Simulation summary

Compound, Space group, System, Functional, Result
monoclinic Bi2YSbS6, Cm, -, PBE+D3(BJ), average layer spacing d_avg 9.064 Å
BeCl2, P-3m1, "sheet, 1 layer", rSCAN, E_vac − E_VBM 8.04 eV